Computed values

When a (110)-oriented Re$_2$Ta$_3$ surface (No. 139) is calculated with DFT (PBEsol), the work function is 4.73 eV.